{"compound": "Cd2SiGeN4", "space_group": "I-4", "system": "1 + 1 superlattice", "method": "LAK", "theoretical band gap [eV]": 1.78}
{"compound": "ZrGeO4", "space_group": "I4_1/amd", "method": "GW (G0W0@r2SCAN)", "theoretical band gap [eV]": 6.75}
{"compound": "ordered CdSe0.25Te0.75", "space_group": "P3m1", "method": "HSE", "theoretical band gap [eV]": 1.20}
{"compound": "Sc2RuLi", "space_group": "Fm-3m", "method": "GGA-PBEsol", "theoretical band gap [eV]": 0.00}
{"compound": "LaGaSe2", "space_group": "Pmn2_1", "method": "GGA-PBEsol", "theoretical band gap [eV]": 1.54}
{"compound": "PdPtTe2", "space_group": "P-3m1", "system": "3 + 3 superlattice", "method": "r²SCAN", "theoretical band gap [eV]": 0.00}
{"compound": "SiP", "system": "nanosheet, two layers, turned 180°, P over Si", "method": "HSEsol", "theoretical band gap [eV]": 1.57}
{"compound": "Hf4In", "space_group": "Immm", "method": "r²SCAN", "theoretical band gap [eV]": 0.00}